DFT results

Task: estimate the PBEsol+DMFT result for W substituting for Mo in A15 Mo₃Ge (Pm3̄n) (doped with 8.33% tungsten).
Answer: largest long-lived d-shell local moment in the paramagnetic state 0.078 μ_B and maximum short-time (τ = 0) d-shell moment 1.750 μ_B

Task: estimate the PBEsol+DMFT result for a neutral N vacancy (next to 6 Ti) in HfTiInN (P-3m1) (32-atom cell).
Answer: largest long-lived d-shell local moment in the paramagnetic state 0.215 μ_B and maximum short-time (τ = 0) d-shell moment 1.607 μ_B

Task: estimate the PBEsol+DMFT result for Ag substituting for Mn (next to 4 Al and 4 Mn) in cubic Mn₂CoAl (F4̄3m) (doped with 12.5% silver).
Answer: largest long-lived d-shell local moment in the paramagnetic state 3.345 μ_B and maximum short-time (τ = 0) d-shell moment 3.550 μ_B

Task: estimate the PBEsol+DMFT result for Fe6AlGaSi4 (P6/mmm).
Answer: largest long-lived d-shell local moment in the paramagnetic state 0.971 μ_B, maximum short-time (τ = 0) d-shell moment 1.876 μ_B and quasiparticle mass renormalization 2.483

Q: What does PBEsol+DMFT give for the (110) surface of RuFeRhGa (F-43m) (6.3 Å film)?
A: The largest long-lived d-shell local moment in the paramagnetic state is 2.809 μ_B and the maximum short-time (τ = 0) d-shell moment is 2.981 μ_B.

Task: estimate the PBEsol+DMFT result for a monoclinic CrCo₅(100) slab (C2/m) (film thickness 7.3 Å).
Answer: largest long-lived d-shell local moment in the paramagnetic state 0.656 μ_B, maximum short-time (τ = 0) d-shell moment 2.192 μ_B and quasiparticle mass renormalization 1.954

Q: What does PBEsol+DMFT give for the (110) surface of Ti3GaO (Cmcm) (5.9 Å film)?
A: The largest long-lived d-shell local moment in the paramagnetic state is 0.426 μ_B, the maximum short-time (τ = 0) d-shell moment is 1.663 μ_B and the quasiparticle mass renormalization is 1.323.

Q: What does PBEsol+DMFT give for orthorhombic Ti₃Cr₂N₅ (Immm)?
A: The largest long-lived d-shell local moment in the paramagnetic state is 2.138 μ_B and the maximum short-time (τ = 0) d-shell moment is 2.615 μ_B.

Q: What does PBEsol+DMFT give for tetragonal Fe₄Pt₃Ni₇ (P4/mmm)?
A: The largest long-lived d-shell local moment in the paramagnetic state is 2.410 μ_B and the maximum short-time (τ = 0) d-shell moment is 2.698 μ_B.

Q: What does PBEsol+DMFT give for rhombohedral MnGa (R3̄m)?
A: The largest long-lived d-shell local moment in the paramagnetic state is 2.936 μ_B and the maximum short-time (τ = 0) d-shell moment is 3.250 μ_B.

Q: What does PBEsol+DMFT give for cubic Pd₈Al₁₅Co (F4̄3m)?
A: The largest long-lived d-shell local moment in the paramagnetic state is 1.186 μ_B and the maximum short-time (τ = 0) d-shell moment is 1.750 μ_B.

Task: estimate the PBEsol+DMFT result for the (110) surface of RhNiCu4 (P4/mmm) (3.6 Å film).
Answer: largest long-lived d-shell local moment in the paramagnetic state 0.497 μ_B, maximum short-time (τ = 0) d-shell moment 1.236 μ_B and quasiparticle mass renormalization 1.672

Q: What does PBEsol+DMFT give for Bi substituting for Ni in rhombohedral NiB₂SiO₆ (R3̄) (1 out of 7)?
A: The largest long-lived d-shell local moment in the paramagnetic state is 1.912 μ_B and the maximum short-time (τ = 0) d-shell moment is 1.936 μ_B.

Task: estimate the PBEsol+DMFT result for H substituting for N in rock-salt MnN (Fm-3m) (1 in 16) (remark: not the ground state).
Answer: largest long-lived d-shell local moment in the paramagnetic state 3.943 μ_B and maximum short-time (τ = 0) d-shell moment 4.089 μ_B

Q: What does PBEsol+DMFT give for D03 Fe₃Ga?
A: The largest long-lived d-shell local moment in the paramagnetic state is 2.352 μ_B and the maximum short-time (τ = 0) d-shell moment is 2.631 μ_B.

Q: What does PBEsol+DMFT give for Mg substituting for Mn in tetragonal Mn₂Fe₂Co (I4/mmm) (1 out of 10)?
A: The largest long-lived d-shell local moment in the paramagnetic state is 1.915 μ_B and the maximum short-time (τ = 0) d-shell moment is 2.526 μ_B.